DFT results

Q: What does r²SCAN+rVV10 give for the (20-21) Co2SbSe surface [P-6m2]?
A: The surface energy σ is 0.99 J/m^2.

Task: estimate the r²SCAN result for the (0001) ZnNi2Ce surface [P63/mmc].
Answer: surface energy σ 1.16 J/m^2